Computed values

PBEsol predicts that a (001)-oriented surface of rhodium germanide [Pnma] (6.5 Å film) has a DOS within ~0.2 eV of EF of 0.495 states/eV per atom.
WC predicts that Nb4VMn5 [P4/mmm] has a DOS within ~0.2 eV of EF of 0.368 states/eV per atom.
HSEsol+SOC gives a (0001)-oriented film of Ni2AgIn2 (about 10 Å thick (on the ordered crystal's own axes), with Bi for the outermost In) a DOS within ~0.2 eV of EF of 0.377 states/eV per atom.
optB88-vdW gives a (100)-oriented surface of Mg2Pd2In3 [C2/m] (13.7 Å film) (remark: doubtful) a DOS within ~0.2 eV of EF of 0.470 states/eV per atom.
r2SCAN gives Ta3WMo [C2/m] a DOS within ~0.2 eV of EF of 0.743 states/eV per atom.
HSEsol+SOC gives NbAu [Cmme] a DOS within ~0.2 eV of EF of 0.583 states/eV per atom and an avg. Fermi velocity vF of 5.475 10⁵ m/s.
PBEsol predicts that the (100) surface of Mg4CuZn [I422] (16.4 Å film) (remark: doubtful) has a DOS within ~0.2 eV of EF of 0.422 states/eV per atom.
HISS gives a (10-10)-oriented surface of CoIn8 [P-62m] (20.2 Å film) a DOS within ~0.2 eV of EF of 0.375 states/eV per atom.
r2SCAN+rVV10 gives a (010)-oriented surface of NbCo [Pnma] (7.9 Å film) a DOS within ~0.2 eV of EF of 0.961 states/eV per atom.
HSE06 predicts that BaPdAg2 [R-3m] has a DOS within ~0.2 eV of EF of 0.375 states/eV per atom and an avg. Fermi velocity vF of 7.138 10⁵ m/s.
HSE06 predicts that a (001)-oriented surface of Ti5Ru6As [Immm] (12.9 Å film) has a DOS within ~0.2 eV of EF of 0.428 states/eV per atom.
r2SCAN gives the (110) surface of USb [Pm-3m] (13.0 Å film) a DOS within ~0.2 eV of EF of 0.647 states/eV per atom, a spin polarization P close to the Fermi level of 67.00 % and a maximum local spin moment of 2.881 Bohr magnetons.